Within DFT-PBE, Mo2Ti2CN (Pm) is found to have a formation energy from the elements of -0.73 eV atom⁻¹.
MnIO4 (Pnma) was studied in PBE+U, where its formation energy from the elements equals -1.27 eV atom⁻¹.
Within DFT-PBE, Zn5SSe2Te2 (R3m) is found to have a formation energy from the elements of -0.58 eV atom⁻¹.
Cd4S2SeTe (Cm) was studied in DFT-PBEsol, where its formation energy from the elements equals -0.52 eV atom⁻¹.
Within optB86b-vdW, Ba2 Na1 O10 Ta3 (P4/mmm) (remark: doubtful: it includes the strain energy of another functional's geometry) is found to have a formation energy from the elements of -3.04 eV atom⁻¹.
Co1 Fe1 Ni2 (Pmmm) was studied in rev-vdW-DF2 (remark: not the ground state; doubtful: it includes the strain energy of another functional's geometry), where its formation energy from the elements equals 0.09 eV atom⁻¹.
Ba2 O9 Pb1 Ti3 (P4/mmm) was studied in DFT (LDA) (remark: doubtful: it includes the strain energy of another functional's geometry), where its formation energy from the elements equals -3.24 eV atom⁻¹.
Within DFT-PBE, Bi1 Ca1 In2 P1 (P63mc) is found to have a formation energy from the elements of -0.40 eV atom⁻¹.
Ru1 Tl3 (P42/mnm) was studied in rVV10 (remark: doubtful: it includes the strain energy of another functional's geometry), where its formation energy from the elements equals 0.26 eV atom⁻¹.
Ca2 O6 Ti1 Zr1 (Amm2) was studied in DFT-PBE, where its formation energy from the elements equals -3.15 eV atom⁻¹.
Within DFT (LDA), L11 PtCu (R-3m) is found to have a formation energy from the elements of -0.15 eV atom⁻¹.
Nb3Mo3PtAl (Pmm2) was studied in rSCAN (remark: doubtful: it includes the strain energy of another functional's geometry), where its formation energy from the elements equals -0.26 eV atom⁻¹.